Computed values

wurtzite GaN (P63mc), Ca on Ga's site next to Zn on Ga's site, charge -1, spin 1/2, about Cs symmetry by DD-PBE0 on HSE06 geometries -> net spin on all the Ca atoms 0.04 electrons, net spin on all the Ga atoms -0.01 electrons, net spin on all the N atoms 0.96 electrons, net spin on all the Zn atoms 0.02 electrons